Computed values

a-InGaZnO4 cooled at a rate of 270 × 10¹² K/s, O atom (bonded to 2 Ga and 1 Zn at 1.84 to 1.92 Å), defect-free, quenched sample 7 / r2SCAN with semicore states (remark: such values missed their lab check; a learned potential made the glass; the sign means little, as η is near 1) / quadrupole coupling C_Q of ¹⁷O 4.45 MHz